First-principles data

| compound | space group | system | method | result |
|---|---|---|---|---|
| orthorhombic ordered Mg0.5Hg0.5Se0.25Te0.75 | Pmm2, no. 25 | - | HSE06+D3(BJ) | calculated bandgap energy 1.1 eV |
| tetragonal LiZrSiP | P4/nmm, no. 129 | (100) face, 7.1 Å film | PBE | N(E) within ~0.2 eV of EF 0.412 states/eV per atom |